According to hybrid DFT (HSE06), interstitial As at the Σ7 (321)[-111] symmetric tilt grain boundary in diamond-cubic Si (q = 0, areal solute density of 1 per 1.66 nm²) (remark: not checked against measurements) has a ΔE_seg for the lowest-energy segregation site, bulk Si interstitial reference (negative = attractive) of -3.47 eV.